Computed values

With MN12-SX, we obtain for InGa2As3 [C222] (on the lattice of InGa2P3) a calculated smallest valence-to-conduction band gap at the same k-point of 1.432 eV.
Calculations on Ca₆SnO₈ [Fm3̄m] with WC yield a calculated smallest valence-to-conduction band gap at the same k-point of 3.276 eV.
With r2SCANh, we obtain for CaAgAsO₄ [Cmcm] a calculated smallest valence-to-conduction band gap at the same k-point of 3.662 eV.
With LDA, we obtain for 3C-SiC [F4̄3m] (+4.5% (111) biaxial strain, out-of-plane dimension fixed) a calculated smallest valence-to-conduction band gap at the same k-point of 4.190 eV. In experiments on unstrained SiC (cubic, F-43m), the smallest direct gap is 6.0 eV (300 K).
With AM05, we obtain for SrTiO₃ [P2₁/m] (uniaxial [001] strain of +3%) a calculated smallest valence-to-conduction band gap at the same k-point of 4.036 eV. In the lab, unstrained SrTiO3 (cubic perovskite) shows a smallest direct gap of 3.75 eV (Γ-Γ).
With evGW0@r2SCAN, we obtain for MgHg₂ZnTe₄ [Pmm2] a calculated smallest valence-to-conduction band gap at the same k-point of 1.194 eV.
With DD-r2SCANH, we obtain for Mg₂Ga₃AlO₈ [R3m] (under biaxial strain of -1.5% in the (0001) plane) a calculated smallest valence-to-conduction band gap at the same k-point of 6.777 eV.
With LDA, we obtain for CsRbLi₂Se₂ [P4mm] a calculated smallest valence-to-conduction band gap at the same k-point of 2.503 eV.
Calculations on VCoSi [F4̄3m] (under biaxial strain of +2.4% in the (001) plane) with MS2 yield a calculated smallest valence-to-conduction band gap at the same k-point of 1.220 eV.
With PBEsol0, we obtain for K₂TeO₄ [I4/mmm] a calculated smallest valence-to-conduction band gap at the same k-point of 4.523 eV.
With HSE06, we obtain for BeCdGe₂As₄ [I4̄] (uniaxial [001] strain of +1%) a calculated smallest valence-to-conduction band gap at the same k-point of 1.051 eV, a strain energy of 0.568 meV/atom and a uniaxial stress σ (positive in tension) of 0.818 GPa.
Calculations on Rb₃AsO₄ [P6₃] with r2SCAN yield a calculated smallest valence-to-conduction band gap at the same k-point of 3.159 eV.